First-principles data

| crystal | system | theory | remark | momentum transfer cross-section σmt at a collision energy of 100 eV [Å²] | momentum transfer cross-section σmt at a collision energy of 300 eV [Å²] | momentum transfer cross-section σmt at a collision energy of 1000 eV [Å²] | momentum transfer cross-section σmt at a collision energy of 3000 eV [Å²] |
|---|---|---|---|---|---|---|---|
| two-atom system of uncharged Tc and Ta in free space | lowest-lying state found, classical elastic scattering, repulsive part of the interaction, vs. relative kinetic energy | scalar-relativistic ωB97M-V | not checked against measurements | 4.59 | 3.16 | 1.90 | 1.07 |